r²SCAN+rVV10//rev-vdW-DF2 predicts that the loss of one H atom from adsorbed NH3 to the Mo(321) surface, leaving NH2* and H*, at a chlorine precoverage of 7.2 atoms per nm² (lateral cell area: 1.11 nm²) (remark: the same calculation in rev-vdW-DF2 missed its lab check on clean surfaces' barriers) has an energy barrier for the surface reaction from the adsorbed initial state of 1.03 eV, an E_a of the reverse step, with the products adsorbed apart as the reference of 1.86 eV and a ΔΔE_TS (covered − clean, each vs. gas phase) of 0.40 eV. r²SCAN gives a Zn–Si defect pair (ZnGa–SiGa) in beta-Ga2O3 [C2/m] (charge 0, at a 4-fold site of Ga, C1 symmetry, local vibrational mode: the 3rd highest of 4, mainly a stretch of O-Si) (remark: may lie within the host's longitudinal optical band) a mode kinetic energy fraction on O at 1.66 Å from the defect's Si of 0.53, a fraction of the mode's kinetic energy localized on the defect's Si atom of 0.29, a mode kinetic energy fraction on O at 1.62 Å from the defect's Si of 0.03 and a mode kinetic energy fraction on O at 1.67 Å from the defect's Si of 0.02. harmonic transition-state theory on r²SCAN+rVV10//rev-vdW-DF2 gives the reaction AlH3(N(CH3)3)* → AlH3* + N(CH3)3* on Al-terminated γ-TiAl(110) precovered with 3.7 N(CH3)2 per nm² (lateral cell area: 1.37 nm²) (remark: the same calculation in rev-vdW-DF2 missed its lab check on clean surfaces' barriers; the layer rearranges into a higher form than its reference, and a lower one may exist; an adsorbed state may be short-lived; the barrier may be far too high, as the path may not begin at the reactant's lowest pose; the barrier may be far too high, as the top wasn't joined to the reactant; no saddle, as the path falls straight to the products; the slab's lower magnetic state isn't used; may be too fast, as any rise to the separated fragments isn't counted) a decadic logarithm of the forward rate coefficient in s⁻¹ at 200 °C of 5.3, a decadic logarithm of the forward rate coefficient in s⁻¹ at 300 °C of 6.6 and a decadic logarithm of the forward rate coefficient in s⁻¹ at 400 °C of 7.5. r²SCAN+rVV10 on rescaled rev-vdW-DF2 geometries gives outward B diffusion at the Ni-terminated (100) surface of δ-Ni2Si (axes b < a < c, 1.9 B atoms/nm², from its most stable site up to 2.15 Å deep to that on the surface) (remark: not checked against measurements) an overall classical barrier height (ZPE excluded) of 1.36 eV. HSE06 predicts that Si on Hf's site next to interstitial H in HfSiO4 [I41/amd] (charge 0, spin 1/2, about C1 symmetry, nucleus: O with 1 Si at 1.61 Å and 1 Hf at 2.05 Å, 2.47 Å from the atom with the most spin) (remark: this charge is never the stable one) has a net p-electron spin within the atom's projector augmented-wave sphere of 0.028 electrons. PBEsol on r²SCAN+rVV10 geometries gives an orthorhombic (Pca2_1) Hf0.5Zr0.5O2(001) ferroelectric capacitor with O-terminated RuO2(100) electrodes at zero bias (8 cation planes thick, ordered alloy, rutile RuO2 strained to fit the film, abrupt single-domain model, polarization counted from cubic fluorite, with 1 O added for each outermost cation at its top interface, polarized away from the top interface) (remark: not checked against measurements; an energy is sensitive to spin; the reference film became distorted at an interface; includes any change in the interface's reconstruction) a ΔE vs. stoichiometric interface (ref. O2, 0 K, no correction) of 0.51 eV per O added. r²SCAN+rVV10//rev-vdW-DF2 gives SiHCl2 on Si-terminated tetragonal MoSi2(112) with 8.1 preadsorbed Cl atoms per nm² (lateral cell area: 1.24 nm²) (remark: the same calculation in rev-vdW-DF2 missed its lab check on clean surfaces; the surface itself rearranges; the layer rearranges into a lower form than its reference; the layer has a lower arrangement that the search missed; may include a further rebuilding of the surface) an energy of formation from HCl(g), SiH4(g) and H2(g) of -0.92 eV. HSE06 predicts that Ca on Al's site in Al4Sb3As [P-43m] (an ordered alloy, with the pure elements as reservoirs) (remark: not converged with the cell's size; not checked against measurements) has an E_form at the VBM (q = 0) of 0.74 eV.